LC-ωPBE-D3(BJ)/SMD//B3LYP-D4 gives the wet-etch step in which HF and H3O⁺ in water jointly break the Si-N bond of the SiCN cluster model Si(CH3)(OH)2-NHSiH3 (3 extra explicit H2O, [preassociated etchant] = 1 M, associative mechanism) (remark: this method missed its lab check; ωB97M-V's Si-N barriers are far below those from measured etch rates) a Gibbs energy of activation at 25 °C taken as the largest increase from the reactants or any preceding minimum of 23.8 kJ mol⁻¹ and a common logarithm of the transition-state theory (TST) rate per bond per second with 1 molar pre-associated etchant at 25 °C of 8.6.
PBE0-D3(BJ)/SMD//B3LYP-D4 with 12 explicit outer waters gives the aqueous equilibrium [SnCl3(OH)3]²⁻ + Cl⁻ + H⁺ ⇌ [SnCl4(OH)2]²⁻ + H2O (remark: not checked against measurements, and ωB97M-V/SMD's mean absolute error on binding constants is 1.8 log units) a log K_eq at 25 °C of 0.5.
PBE0-D3(BJ) gives the gas-phase reaction Pb(NMe2)4 → PbH(NMe2)3 + MeN=CH2 a magnitude of the imaginary frequency at the transition state of 1856 cm^-1, a transition-state C-H bond length (bond being broken) of 1.359 Å, a transition-state Pb-N bond length (bond being broken) of 3.935 Å and an interatomic distance between lead and hydrogen in the transition state, for the bond that forms of 2.027 Å.
scalar-relativistic MP2 predicts that a pair of neutral F atoms in vacuum (state: lowest found, energy reference: free atoms) (remark: not checked against measurements) has an interaction energy ΔE_int at 0.07 Å of 10527.0 eV, an interaction energy ΔE_int at 0.1 Å of 6252.4 eV, an interaction energy ΔE_int at 0.125 Å of 4378.2 eV, an interaction energy ΔE_int at 0.15 Å of 3215.6 eV, an interaction energy ΔE_int at 0.2 Å of 1933.2 eV and an interaction energy ΔE_int at 0.25 Å of 1267.0 eV.
r²SCAN+rVV10 gives the etch step *TiCl2 + *Cl → TiCl3(g) (the Ti is an adatom, and takes Cl from the terrace) on Ti(0001) with 0.8×10¹⁴ Cl/cm² on its terrace (surface area of 1.19 nm² per cell) (remark: not checked against measurements; other bonds change too; r2SCAN+rVV10's magnetism here may be an artefact; the open-shell product is less sure) a ΔE_rxn (to separated products) of 5.04 eV, a ΔE_des of the gaseous product of 4.93 eV and an energy to desorb the gaseous product from its lowest-energy adsorbed form found of 4.68 eV.
ωB97M-V/SMD//B3LYP-D4 gives the aqueous HF + H3O⁺ etch step on SiN_x (cage cluster Si4(NH)6, Si-N bond broken at corner SiF-NH, other corners H-passivated) (3 extra explicit H2O, [preassociated etchant] = 1 M, associative mechanism) (remark: this method missed its lab check) an electronic energy of the reactant complex relative to the isolated reactants of -76.8 kJ mol⁻¹, an E_el(TS1) − E_el(separated reactants) for Si–F bond formation with 2 H transfers of -67.8 kJ mol⁻¹, an electronic energy of the adduct intermediate relative to the separated reactants of -153.4 kJ mol⁻¹, a relative electronic energy of TS2 (Si-N scission, separated reactants as zero) of -152.1 kJ mol⁻¹ and an electronic energy of the product complex relative to the isolated reactants of -237.9 kJ mol⁻¹.
scalar-relativistic r²SCAN predicts that a single gas-phase pair of neutral Kr and Bi atoms (best candidate found for the electronic ground state) has a ΔE from the lowest to the next-lowest electronic configuration found at R = 0.8 Å of 0.95 eV, a ΔE from the lowest to the next-lowest electronic configuration found at R = 2.4 Å of 0.56 eV, a ΔE from the lowest to the next-lowest electronic configuration found at R = 2.6 Å of 0.08 eV, a ΔE from the lowest to the next-lowest electronic configuration found at R = 2.8 Å of 0.57 eV and a ΔE from the lowest to the next-lowest electronic configuration found at R = 3 Å of 0.93 eV.
DFT-LDA gives monolayer WSSe (S-W-Se from bottom to top) on monolayer WSe2 with AbA CbC stacking (stacking listed bottom to top, anions in uppercase, layers strained to a common in-plane lattice constant) (remark: not checked against measurements) a stacking energy relative to AbA BaB of 29.57 meV per unit cell, a vertical distance between the nearest atomic planes of adjacent layers of 3.102 Å, a ΔV (top vacuum − bottom vacuum) of 584.8 mV, an interlayer shear mode of rigid layers of 11.3 cm^-1 and a wavenumber of the rigid-layer breathing mode of 22.7 cm^-1.
rev-vdW-DF2//r²SCAN+rVV10 gives the reaction Al(hfac)* + 2 F* → Al vacancy + AlF2(hfac)(g) at a top Al atom (originally bonded to 3 F and 3 O) on fluorinated α-Al2O3(0001) with 10.2 F/nm² (restructured surface, 1.37 nm² supercell) (remark: not checked against measurements; the starting site has a lower form; the surface has many rebuilt forms, and lower ones may exist) a desorption energy (E_des) of the etch product of 4.12 eV.
ωB97M-V//r²SCAN+rVV10 gives the reaction Ru(chd)(CO)3 → Ru(chd)(CO)2* + CO (neutral ligand's displacement; chd = 1,3-cyclohexadiene) on m-HfO2(-111) surface with mixed hydroxylation, 2.3 bridging and 2.3 terminal OH per nm² (A = 1.31 nm² per surface cell) (remark: not checked against measurements) an activation barrier from the adsorbed state of 1.36 eV, a saddle-point energy relative to the separated reactants of 0.34 eV, a reverse activation energy from the adsorbed products of 0.47 eV and an overall kinetic barrier for reaction and desorption (largest cumulative climb between any state and a later one) of 1.36 eV.
DFT (r2SCAN) gives the vacancy–Zn complex (Va_{O}–Zn_{Sn}) in cassiterite (SnO2) (charge 0, atom: O with 2 Sn at 2.00 to 2.02 Å and 1 Zn at 2.10 Å, 2.1 Å from the defect) an O Bader charge q (ground state) of -1.28 e and a Bader charge difference Δq of O (defective minus pristine crystal) of 0.01 e.
r²SCAN+rVV10 predicts that a free-standing (001) film of 3 cation layers cut from polar orthorhombic (Pca21) Hf0.5Zr0.5O2 (polar axis c, Hf and Zr in alternate planes, 1×2 cell, with 1 × (O²⁻ added on the positive face and O²⁻ taken off on the negative face) per 53 Å² cell, faces named by its polarization as cut) (remark: not checked against measurements) has a parent bulk phase energy with the monoclinic (P21/c) bulk set to zero of 39.3 meV per cation.
HSE06 on r²SCAN+rVV10 geometries predicts that the (10-10) 180° domain wall in wurtzite Zn0.667Mg0.333O (zigzag inversion domain boundary (IDB*), single random configuration of 216 sites) (remark: not checked against measurements) has a domain wall energy density of 131 mJ/m² and a mean ΔE_DW,mig (flat wall, single step) of 214 mJ/m².
CCSD(T)//ωB97X-D3(BJ) predicts that the bimolecular gas-phase abstraction step SiH3 + SiHCl3 → SiH3Cl + SiHCl2 (remark: the same calculation in ωB97M-V missed its lab check on activation energies) has an activation enthalpy at 298 K relative to the separated reactants on the doublet surface of 87.6 kJ mol⁻¹.
ωB97M-V//r²SCAN+rVV10 gives a full inhibitor layer of (dimethylamino)trimethylsilane (bound by SiMe3(NMe2) + H* → SiC3H9* + C2H7N) on α-cristobalite SiO2(101) surface with a single-silanol density of 4.9 nm⁻² (supercell area 1.63 nm², surface density 2.5 molecules per nm²) (remark: r2SCAN+rVV10 missed its lab check on layers' densities and losses) an average ΔE of reaction per molecule of -1.02 eV and a reaction energy for re-adsorption of the most weakly bound molecule of -1.02 eV.
dielectric-dependent range-separated hybrid r²SCAN gives Zn substitutional at the Sn site of freestanding single-layer 1T-SnSe2 (remark: one charge is never the lowest in HSE06 (negative U); such values missed their lab check) a (0/-1) thermodynamic transition level above the valence band edge of 1.88 eV, a (0/-1) thermodynamic transition level below the conduction band edge of 0.49 eV, a (0/-1) transition level referenced to vacuum of -5.17 eV, a (-1/-2) thermodynamic transition level above the valence band edge of 1.82 eV, a (-1/-2) thermodynamic transition level below the conduction band edge of 0.54 eV and a (-1/-2) transition level referenced to vacuum of -5.23 eV.
ωB97M-V//ωB97X-D3(BJ) predicts that gaseous Ti(NEtMe)3 (name: tris(ethylmethylamido)titanium) (remark: not checked against measurements) has a vertical ionization energy of 6.00 eV, an IP_ad (cation rearranges during geometry optimization) of 5.42 eV, an AEA of 0.18 eV and a VDE of the anion of 0.54 eV.
harmonic transition-state theory on RPBE//rev-vdW-DF2 gives cleavage of iodine from surface-bound Al(CH3)2I, with Al(CH3)2 and I both staying adsorbed, on Al3Ti(110) terminated by aluminum (remark: an adsorbate has partly split; no saddle, as the path falls straight to the products; further bonds break past the saddle) a log10(k_1/s⁻¹), forward step, T = 200 °C of 12.3, a log10(k_1/s⁻¹), forward step, T = 300 °C of 12.3 and a log10(k_1/s⁻¹), forward step, T = 400 °C of 12.2.
LAK gives Tl2Pd3S2 in R-3m, rhombohedral (cell and coordinates from the r²SCAN meta-GGA) an a-axis ρ₀λ figure of merit in the constant-mean-free-path approximation of 24.9 ×10⁻¹⁶ Ω m², a (ρ₀λ)_c, constant mean free path of 23.5 ×10⁻¹⁶ Ω m² and a resistivity times electron mean free path (same λ for all states, from the directional mean of the conductivity) of 24.4 ×10⁻¹⁶ Ω m².
ωB97M-V//ωB97X-D3(BJ) predicts that gaseous Rh(O2CH)2 (name: bis(formato)rhodium) has a Rh 4d character of the added electron's orbital in the geometry-optimised anion of 82 %, a Rh 5s character of the added electron's orbital in the geometry-optimised anion of 14 % and an rms radius of the added electron's orbital at the anion equilibrium geometry of 1.3 Å.
ωB97X-D3(BJ) predicts that gaseous TeF2⁺ (doublet, cation of: tellurium difluoride) has a Te Hirshfeld charge of 1.16 e, a Hirshfeld partial charge on each fluorine atom of -0.08 e, a Hirshfeld atomic spin population of tellurium of 0.84 and an unpaired spin population on each fluorine from Hirshfeld analysis of 0.08.
r²SCAN+rVV10//rev-vdW-DF2 predicts that the reaction Ni(tmeda)Cl* → NiCl* + tmeda* on Ni-terminated δ-Ni2Si(100) (axes b < a < c) (tmeda: tetramethylethylenediamine) (remark: this method puts whole depositions too far uphill) has a ΔE_r (each adsorbed species calculated separately) of -0.51 eV.
HISS predicts that N occupying the oxygen site in amorphous 2:1:3 In-Ga-Zn oxide (O site, originally CN = 4 with r(O–In) = 2.19, 2.22, 2.23, 2.25 Å) (remark: a learned potential made the glass; not checked against measurements, and a related check on crystals missed; one site in one model) has a (+1/-1) thermodynamic transition level below the conduction band edge of 1.16 eV and a (+1/-1) thermodynamic transition level above the valence band edge of 2.15 eV.
r²SCAN ΔSCF on r²SCAN+rVV10 geometries gives a surface W atom (bonded to H and 10 W; level with the adsorbate-free surface's top heavy atom; one of 3 alike) beside reacted Zr(NMe2)4 (split into C8H23N4Zr (on W) and H (on W)) on clean W(110) (at a coverage of 0.88/nm²) (remark: its lab check passed, but had no case like this; other products may be lower) a W 4f7/2 binding energy (referenced to the Fermi level, calibrated to one measured line) of 31.15 eV, a XPS chemical shift of W 4f7/2 from the substrate component of -0.24 eV, an initial-state contribution to the W 4f7/2 core-level shift relative to the substrate peak of -0.06 eV and a relaxation contribution to the W 4f7/2 chemical shift with respect to the substrate peak of -0.18 eV.